DFT results

Task: estimate the r2SCAN+U result for YMoO3 [R-3].
Answer: bulk modulus 168 GPa

Q: What does r2SCAN give for Zr9Re4B [P63/mmc]?
A: The bulk modulus is 155 GPa.

Q: What does r2SCAN give for WYN3 [C2/c, monoclinic]?
A: The bulk modulus is 72 GPa.

Task: estimate the r2SCAN result for Al3Hf3C5 [P63/mmc, hexagonal].
Answer: bulk modulus 213 GPa